Computed values

When an ordered alloy formed by replacing 1 out of every 8 Si atoms with C in Si (Fd-3m) (Si7C (P-43m), uncharged cell, pure shear stress on (111) along [11-2], other stresses zero) is calculated with HSE06 on r2SCAN geometries (remark: not checked against measurements; earlier instabilities weren't tested), the estimated ideal shear strength (ISS) at the peak strain from r2SCAN is 8.95 GPa. When AlN (P63mc) (wurtzite-type, shear along [1-100] on (0001) superimposed on a constant 8 GPa hydrostatic pressure, other stresses relaxed, stress and strain excluding the hydrostatic preload) is calculated with r2SCAN (remark: not checked against measurements), the ideal shear strength τ_max (first peak of true stress vs. strain) is 20.9 GPa and the critical engineering shear strain at the stress peak is 28 %. When InP (F-43m) (shear plane (111), shear direction [-1-12], remaining stresses zero) is calculated with RPBE (remark: the same calculation in r2SCAN missed its lab check; in r2SCAN an instability sets in before the peak), the ideal shear strength τ_max (first peak of true stress vs. strain) is 7.49 GPa. We ran PBEsol on an ordered alloy with Be on 1 of 8 Ga sites in GaAs (F-43m) (neutral Ga7BeAs8 cell of symmetry F-43m, in shear on (111) along [11-2], other stresses relaxed) (remark: not checked against measurements; earlier instabilities weren't tested) and found that its ideal shear strength τ_max (first peak of true stress vs. strain) is 5.30 GPa, its critical engineering shear strain at the stress peak is 31.5 % and its relative change in ideal shear strength τ_max vs. the pure host is 5.0 %. We ran r2SCAN on TaN (P-6m2) (WC structure, sheared on the (10-10) plane in the [0001] direction, all other stresses zero) (remark: this method missed its lab check) and found that its ideal shear strength τ_max (first peak of true stress vs. strain) is 27.5 GPa and its ideal-strength-to-shear-modulus ratio is 0.109. When LiTaO3 (R3c) (LiNbO3 structure, sheared on the (0001) plane in the [1-100] direction, all other stresses zero) is calculated with r2SCAN (remark: this method missed its lab check), the ideal shear strength τ_max (first peak of true stress vs. strain) is 8.54 GPa and the ideal-strength-to-shear-modulus ratio is 0.086. We ran RPBE on C (Fd-3m) (in shear on (111) along [1-10], other stresses relaxed) (remark: the same calculation in r2SCAN missed its lab check) and found that its ideal shear strength τ_max (first peak of true stress vs. strain) is 99.8 GPa. We ran RPBE on LiNbO3 (R3c) (LiNbO3 structure, sheared on the (01-12) plane in the [01-1-1] direction, all other stresses zero) (remark: the same calculation in r2SCAN missed its lab check; the functionals may not fail in the same way) and found that its ideal shear strength τ_max (first peak of true stress vs. strain) is 4.64 GPa. We ran PBEsol on SiC (P63mc) (4H phase, sheared along [1-100] on (0001), remaining stresses zero) (remark: the same calculation in r2SCAN missed its lab check; the crystal gives way abruptly) and found that its ideal shear strength τ_max (first peak of true stress vs. strain) is 28.6 GPa. We ran PBEsol on WSi2 (I4/mmm) (C11b structure, under a constant hydrostatic pressure of 8 GPa, in shear on (110) along [1-11], other stresses relaxed, stress and strain counted from the hydrostatic state) (remark: not checked against measurements) and found that its ideal shear strength τ_max (first peak of true stress vs. strain) is 31.5 GPa and its critical engineering shear strain at the stress peak is 24.5 %. When Ge (Fd-3m) (in shear on (001) along [100], other stresses relaxed) is calculated with RPBE (remark: the same calculation in r2SCAN missed its lab check), the ideal shear strength τ_max (first peak of true stress vs. strain) is 8.33 GPa.